{"formula": "4H-CSi", "case": "(Sc_Si–Ga_Si) defect complex, 4H polytype, charge -1, spin 1/2, on the hexagonal site of Si and the quasi-cubic site of Si, about Cs symmetry, nucleus: Si with 4 C at 1.83 to 1.88 Å, 1.83 Å from the atom with the most spin, mean of 2 alike", "xc": "DD-PBE0 on HSE06 geometries", "remark": "the isotropic part lacks core polarization", "isotropic ²⁹Si hyperfine coupling a [MHz]": 24.4, "axial ²⁹Si hyperfine coupling b (A∥ = a + 2b) [MHz]": 0.44}
{"formula": "diamond cubic Si", "sg": "Fd-3m", "case": "Se on Si's site next to Zn on Si's site, charge +1, spin 1/2, about Cs symmetry, nucleus: Si with 3 Si at 2.32 to 2.35 Å and 1 Zn at 2.40 Å, with the most spin, mean of 2 alike", "xc": "DD-PBE0 on HSE06 geometries", "remark": "probably depends on the cell's size; the isotropic part lacks core polarization", "isotropic ²⁹Si hyperfine coupling a [MHz]": -37.8, "axial ²⁹Si hyperfine coupling b (A∥ = a + 2b) [MHz]": -16.5}